Computed values

| Compound | Space group | System | Theory | Remark | Result |
|---|---|---|---|---|---|
| cubic Co₄B₆O₁₃ | No. 217 | bismuth dopant on a cobalt site (Bi_Co), site fraction 1/8 | B3LYP | not the ground state | calculated widest band gap in the vicinity of the Fermi level 2.616 eV; net magnetic moment of the simulation cell (spin only) 20 Bohr magnetons; maximum atom-resolved spin moment 2.603 Bohr magnetons |
| triclinic CuAg₃Hg₂Si₂S₈ | No. 1 | - | PET-OMat-S (machine-learned potential) | - | transverse elastic wave velocity in the polycrystal 1.898 km/s; Debye temperature ΘD from the average sound velocity 226.5 K |